We ran r²SCAN, for the best-conducting or the mean polarisation on ScNiSi [Pnma] and found that its energy of the lowest-lying plasmon mode for the most conducting or the mean polarization is 16.99 eV. We ran PBEsol, for the best-conducting or the mean polarisation on Hg$_{3}$Mg$_{4}$P$_{2}$ [P-3m1] (wavelength: 532, thickness: 10) and found that its energy of the lowest-lying plasmon mode for the most conducting or the mean polarization is 12.21 eV. We ran PBEsol, for the best-conducting or the mean polarisation on BeZrP [P4/nmm] (wavelength: 633, thickness: 10) and found that its energy of the lowest-lying plasmon mode for the most conducting or the mean polarization is 19.01 eV. When Li2Mg5Hf10N16 [R-3m] (wavelength: 633, thickness: 10) is calculated with r²SCAN, for the best-conducting or the mean polarisation, the energy of the lowest-lying plasmon mode for the most conducting or the mean polarization is 1.36 eV. When Al$_{2}$Co$_{3}$Si$_{4}$ [P-3m1] is calculated with r²SCAN, for the best-conducting or the mean polarisation (remark: above a zero of ε1 at 2.52 eV that is too damped to count), the energy of the lowest-lying plasmon mode for the most conducting or the mean polarization is 19.63 eV. When CaInN [P4/nmm] is calculated with r²SCAN+rVV10, for the best-conducting or the mean polarisation, the energy of the lowest-lying plasmon mode for the most conducting or the mean polarization is 11.26 eV. We ran r²SCAN, for the best-conducting or the mean polarisation on IrLuP [Pnma] (remark: above a zero of ε1 at 1.18 eV that is too damped to count) and found that its energy of the lowest-lying plasmon mode for the most conducting or the mean polarization is 19.81 eV. When Sn$_{2}$Mg$_{4}$Li [P4/mmm] (wavelength: 250, thickness: 10) is calculated with PBEsol, for the best-conducting or the mean polarisation (remark: above a zero of ε1 at 1.02 eV that is too damped to count), the energy of the lowest-lying plasmon mode for the most conducting or the mean polarization is 11.59 eV.